Computed values

formula  case  method  remark  result
Al-doped ZnTe (F-43m, 2.8×10²⁰ cm⁻³, 1.56% of Zn sites substituted)  ordered neutral dopants, r2SCAN+rVV10 lattice parameters of the pristine host, spin-orbit coupling neglected  r2SCAN  not checked against measurements  electron–dopant coupling strength (RMS matrix element × cell volume, Δk = 0.90 Å⁻¹, 0.42 eV from the CB edge) 130 eV Å³
diamond (Fd-3m) with Sb on 0.781% of the C sites (1.4×10²¹ cm⁻³)  periodic array of neutral dopants, at the undoped r2SCAN lattice, no spin-orbit coupling  HSE06 on r²SCAN geometries  not checked against measurements  electron–dopant coupling strength (RMS matrix element × cell volume, Δk = 0.88 Å⁻¹, 0.00 eV from the CB edge) 71 eV Å³